Simulation summary

rev-vdW-DF2 run on aluminum acetylacetonate species Al(acac)(CH3) on Mo(110), acac: acetylacetonate (remark: this method missed its lab check) finished: formation energy (against Al(s), CH4(g), H2O(g) and H2(g)) = 1.21 eV
ωB97X-D3(BJ) run on gaseous RuF3⁺, triplet, cation of: ruthenium trifluoride (remark: a ground state's spin is unsure) finished: zero-point energy = 0.168 eV
r2SCAN+rVV10 run on freestanding (011)-oriented Hf0.5Zr0.5O2 thin film 8 cation layers thick, cut from the ferroelectric orthorhombic Pca2_1 phase, polar axis c, Hf and Zr in alternate planes, 1×2 cell, with 3 × (OH⁻ added on the positive face and H⁺ added on the negative face) per 75 Å² cell (remark: not checked against measurements; it may have no barrier to the lower form; only metastable) finished: change from the bulk in the spacing between cation layers 7 and 8 (counted from the polarization's positive face) = -5.7 %
r2SCAN on r2SCAN+rVV10 geometries run on clean CoSi2(111) with the surface stacking sequence Si/Co/Si, surface Co atom (bonded to 7 Si, and to Zr of the adsorbate; 0.6 Å below the adsorbate-free surface's top heavy atom; one of 3 alike) beside intact adsorbed Zr(NEtMe)4, coverage 0.91 per nm² finished: Bader charge of Co (ground state) = -1.14 e, Bader charge of Co (with the core hole, counting its charge) = -0.86 e
PBEsol with spin-orbit coupling run on NbOI2-type monolayer NbOI2, relaxed from a polar start (remark: not checked against measurements) finished: valence band maximum relative to the vacuum above (at Γ) = -5.165 eV, conduction band minimum relative to the vacuum above (at Γ) = -4.550 eV
HSE06 hybrid DFT run on β-Si3N4, H interstitial paired with the H interstitial, charge -1, spin 1/2, about Cs symmetry, nucleus: Si with 4 N at 1.70 to 1.74 Å, 3.13 Å from the atom with the most spin (remark: this charge is never the stable one; the isotropic part lacks core polarization) finished: isotropic ²⁹Si hyperfine coupling a = -114 MHz, axial ²⁹Si hyperfine coupling b (A∥ = a + 2b) = -6.43 MHz
scalar-relativistic ωB97M-V run on single gas-phase pair of neutral Cr and Sn atoms, lowest electronic state found, spin-unrestricted (remark: unlike r2SCAN's) finished: net number of unpaired spins (1.4 Å apart) = 2
ωB97M-V//ωB97X-D3(BJ) run on gas-phase dissociative electron attachment e⁻ + NHMe → CH3 + NH⁻, parent molecule: methylaminyl radical (remark: not checked against measurements) finished: thermochemical threshold energy at 0 K = 3.04 eV
ωB97X-D3(BJ) run on gaseous IrOCl4, name: tetrachlorooxoiridium finished: lowest Hirshfeld spin population on one Cl atom = -0.03, highest Hirshfeld spin population on one Cl atom = 0.07
r2SCAN meta-GGA run on Ga-Zn-O in the amorphous phase (Ga:Zn at. ratio 1:1), Zn atom (neighbours O at 1.94, 1.95 and 2.03 Å; H at 1.61 Å; nearest metal Ga at 3.05 Å; 1.61 Å from the defect) at an O vacancy holding one H (charge +1; as H on metal; the missing O was bonded to 2 Ga and 1 Zn; nearest metals Zn at 1.9 Å, Ga at 2.1 Å, Ga at 2.2 Å, Ga at 3.2 Å and Zn at 3.2 Å) (remark: such values missed their lab check; a learned potential made the glass) finished: quadrupole coupling C_Q of ⁶⁷Zn = -17.4 MHz, field-gradient asymmetry η = 0.82
BEEF-vdW on rev-vdW-DF2 geometries run on bare Cu(100), ordered monolayer of the thiol C11H24S (R-SH → RS* + ½ H2, R = undecyl), 4.51 molecules per nm², 2 per cell (remark: this kind of calculation missed its lab check; without the metal adatoms that real thiolates bind; such changes were mostly too negative) finished: change in work function on coating = -1.67 eV
HSE06 on r2SCAN geometries run on amorphous indium gallium zinc oxide with an atomic ratio of In:Ga:Zn = 1:1:2, O atom (neighbours Ga at 1.85 Å (which has 4 O), Zn at 2.05 Å (4 O), Zn at 2.07 Å (5 O), In at 2.23 Å (6 O); 2.41 Å from the defect) at interstitial H (charge 0; as H on metal; nearest metals Zn at 1.7 Å, Ga at 2.0 Å, Zn at 2.3 Å, Ga at 2.5 Å and Ga at 3.4 Å) (remark: a learned potential made the glass; the structure isn't a minimum in HSE06; this form is never the stable one in HSE06) finished: net s spin on the atom (in its PAW sphere) = 0.004 electrons, net p spin on the atom (in its PAW sphere) = 0.079 electrons
DFT (PBEsol) run on Si(001)-2×1 with adsorbed H on all spectator sites, band of the rock of SiH3 bonded to Si (2 modes per cell) at the reacting site after the step Si2H6(g) → Si2H5* + H* (at the two atoms of one dimer (bare Si and bare Si)), 2.4 nm² cell (remark: not checked against measurements; the product may have lower forms) finished: infrared intensity (per cell, field normal to the surface) = 9.4 km/mol
r2SCAN+rVV10 run on Co_3 on TiN(111) with the next N plane completely substituted by O (remark: an idealized termination; this method missed its lab check; reactions weren't searched for, so a lower one may exist) finished: energy of a form that breaks surface bonds, relative to the lowest intact form = -0.43 eV
HISS run on an O vacancy with added N near the interface of amorphous Al2O3 on amorphous InGa3Zn2O8, 0.8 Å into the amorphous InGa3Zn2O8 from interface 2 (remark: one site in one model; a lower structure may be missing; includes a wider rearrangement of the stack; not checked against measurements) finished: passivation reaction energy (negative if exothermic) exchanging atoms with N2 molecules (Fermi level at mid-gap of amorphous InGa3Zn2O8) = 3.43 eV, passivation reaction energy (negative if exothermic) from NH3, releasing 3/2 H2 (Fermi level at mid-gap of amorphous InGa3Zn2O8) = 4.66 eV
r2SCAN on PBEsol geometries run on Mo2N (I41/amd, tetragonal), random distribution of nitrogen vacancies, 3.1 per 100 lattice sites, or 9% of the N sites (remark: the perfect host distorts too; even the perfect host changes shape in PBEsol, so it may not keep this structure) finished: rough share of the projected density of states at the Fermi level (on Mo) = 96 %, rough share of the projected density of states at the Fermi level (on N) = 4 %
r2SCAN+rVV10 run on wurtzite GaN with Sc on 50% of the cation sites, (0001) film at -3% biaxial strain, one quasi-random Ga24Sc24N48 cell (remark: not checked against measurements) finished: lattice constant a = 3.282 Å, lattice constant c = 5.326 Å
rev-vdW-DF2 run on CH3CH2CH3_ad on N-term. ε-TaN(10-11) (remark: this method missed its lab check on binding energies) finished: harmonic free energy of adsorption at 10 Pa (200 °C) = 0.47 eV, harmonic free energy of adsorption at 10 Pa (300 °C) = 0.70 eV, harmonic free energy of adsorption at 10 Pa (400 °C) = 0.93 eV
r2SCAN+rVV10//rev-vdW-DF2 run on CH3C(CH)OH* on Ni(111) (remark: the same calculation in rev-vdW-DF2 missed its lab check) finished: formation energy (against CH4(g), H2O(g) and H2(g)) = 2.89 eV
HSE06 on r2SCAN+rVV10 geometries run on monoclinic (P21/c) Hf0.5Zr0.5O2 with Er on 12.5% of the cation sites and compensating vacancies on 3.12% of the O sites, stress-free, one quasi-random Hf14Zr14Er4O62 cell (remark: not checked against measurements; 4f levels left out) finished: highest filled level relative to the polar Pca21 phase's (aligned at the anions) = -0.03 eV, lowest empty level relative to the polar Pca21 phase's (aligned at the anions) = -0.20 eV
r2SCAN-D4//ωB97X-D3(BJ) run on gas-phase dissociative electron attachment e⁻ + Ir(iPr-amd)(CO)2 → Ir(iPr-amd)(CO)⁻ + CO, iPr-amd: N,N'-diisopropylacetamidinato (remark: not checked against measurements) finished: thermochemical threshold energy at 0 K = 1.81 eV
HSE06 on r2SCAN geometries run on amorphous In-Zn oxide (In:Zn = 1:2), H atom (neighbours Zn at 1.64 Å (which has 3 O), Zn at 1.73 Å (3 O); nearest O at 2.58 and 2.68 Å) at an O vacancy holding one H (charge 0; as H on metal; the missing O was bonded to 1 In and 3 Zn; nearest metals In at 1.9 Å, Zn at 1.9 Å, In at 2.4 Å, In at 2.6 Å and Zn at 3.2 Å) (remark: a learned potential made the glass; it may ionize in a larger cell; this form is never the stable one in HSE06) finished: net s spin on the atom (in its PAW sphere) = 0.002 electrons
DFT (PBEsol) run on hydroxylated monoclinic HfO2(-111), with 2.3 terminal OH and 2.3 bridging OH per nm², band of the O-C stretch of CH3 bonded to O (the lower in wavenumber of 2 such; 2 modes per cell) at the reacting site after the step O-H* + Hf(OMe)4 → O-Hf(OMe)3* + MeOH, 1.3 nm² cell (remark: not checked against measurements; the product may have lower forms) finished: infrared intensity (per cell, field normal to the surface) = 21 km/mol
TASK on r2SCAN+rVV10 geometries run on (0001)-oriented wurtzite Al0.67Sc0.33N between shorted (111)-oriented aluminum electrodes, 8 cation planes thick, ordered alloy with zigzag chains of the rarer cation, fcc Al strained to fit the film, abrupt single-domain model, with 1 N removed and 1 O added for each outermost cation at its top interface, polarized away from the top interface (remark: not checked against measurements) finished: out-of-plane electric field in the film (negative if it opposes the polarization) = 3.3 MV/cm